Simulation summary

| Formula | Symmetry | Case | Theory | Remark | Energy barrier for dissociating gaseous N2 on the surface (r²SCAN) [eV] |
|---|---|---|---|---|---|
| Y2CoCuGa2 | Pmc21 | (011) surface | r2SCAN meta-GGA | on the second side of (011), with the saddle 0.58 eV below the gas | 0.00 |
| ZrRu3Al2 | P-3m1 | (11-20) face | r2SCAN meta-GGA | on (11−20), with the saddle 0.31 eV below the gas | 0.00 |
| CrMn7Si2B3 | Pmmn | (001) face | r2SCAN meta-GGA | on the Mn side of (001), nearest to Mn | 0.00 |
| Ta2TcB2 | Pmmn | (001) face | r2SCAN meta-GGA | on (001), with the saddle 0.68 eV below the gas | 0.00 |